Simulation summary

Crystal & Case & Functional & Remark & Formation energy from the elements [eV per atom] \\
\hline
CaMg2Br6 & sheet & r2SCAN & doubtful: it includes the strain energy of another functional's geometry & -2.0 \\